First-principles data

Crystal & Space group & System & measured & Theory & Remark & Result \\
\hline
Sc₄ZnP₄S & R3m & - & - & MACE-MPA-0 (machine-learned potential) & - & C11 79.74 GPa; C12 59.85 GPa; C13 49.95 GPa; C33 104.2 GPa; C44 4.96 GPa \\
La4Au3Ge & Pmm2 & - & - & HSE06 & - & theoretical band-gap energy 0.00 eV \\
PtMg₂O₄ & Pbam & - & - & PBEsol & - & lowest zone-center optical phonon frequency (negative if imaginary) 87.56 cm^-1; average ε∞ 5.090; directionally averaged long-wavelength refractive index 2.256 \\
chalcopyrite MgGeP₂ & - & under an applied pressure of 1.5 GPa & MgGeP2 (sphalerite, F-43m) at ambient pressure: band gap 2.0 eV & HSE06 & - & theoretical band-gap energy 2.05 eV \\
ZnCdMgO₃ & R3m & - & - & HSE06 & - & theoretical minimum direct band gap 2.072 eV \\
Be4ZnCdSe6 & P1 & - & - & MACE-MPA-0 (machine-learned potential) & - & transverse elastic wave velocity in the polycrystal 2.665 km/s; Debye temperature from elastic constants 324.6 K \\
Sc2CdO4 & R3m & - & - & AM05+U & - & average ε∞ 4.732; directionally averaged long-wavelength refractive index 2.175; refractive index difference ne − no 0.022 \\
Y2TeSeH2 & P-6m2 & - & - & PET-OMat-S (machine-learned potential) & - & Voigt–Reuss–Hill shear modulus 56.48 GPa; modulus of elasticity (Hill average) 135.9 GPa; C11 143.5 GPa; C12 40.02 GPa; C13 40.12 GPa; C33 158.9 GPa \\
ordered AlP₀.₅As₀.₅ & Pmc2₁ & under an applied pressure of 2 GPa & - & r2SCAN & - & maximum first-shell bond length around aluminum 2.440 angstrom; ΔV/V0 -2.261 % \\
ordered TaSi₀.₅Ge₁.₅ & Cm & in the Mo₂SiGe₃ lattice & - & HISS+SOC & - & density of states N(E) averaged over approximately EF ± 0.2 eV 0.196 states/eV per atom \\
SrCa2O3 & P-3m1 & at 4 GPa & - & HSE06 & - & theoretical band-gap energy 4.94 eV \\
GaInSTe₂ & Cc & - & - & TASK & - & average electron effective mass 0.40 m_e \\
CrTa₂Ti & P4/mmm & - & - & PBEsol & - & lowest zone-center optical phonon frequency (negative if imaginary) 73.98 cm^-1 \\
TiMnTe4 & P-3m1 & +0.75% shear strain between [11-20] and [0001] & - & PBEsol+DMFT & - & maximum dynamically screened moment of a d shell in the paramagnetic state 3.090 μB; highest instantaneous on-site magnetic moment of the d electrons 3.324 μB \\
SnHgCd₂S₄ & Pmm2 & - & - & HSE06 & - & volume 27.6 Å³ per atom \\
AlAgMg₂Ba & I4mm & - & - & vdW-DF & doubtful: it relaxed to a cell whose proportions differ from the given one's by over 8% & formation energy from the elements -0.29 eV per atom \\